Simulation summary

According to HSE06 (partly with r²SCAN force constants) + T-matrix and Boltzmann transport, Y on Si's site in 4H-SiC [P63mc] (4H polytype, quasi-cubic (k) Si site, charge -1, no free-carrier scattering, 1e20 defects/cm³, averaged over directions) (remark: the same calculation in r2SCAN missed its lab check on dopants that give free carriers; the defect's scattering is probably a little low; from a small supercell, whose images affect the defect strongly) has a lattice thermal conductivity κ_L at 200 K of 240 W m⁻¹ K⁻¹, a lattice thermal conductivity κ_L at 400 K of 127 W m⁻¹ K⁻¹ and a lattice thermal conductivity κ_L at 600 K of 90.3 W m⁻¹ K⁻¹.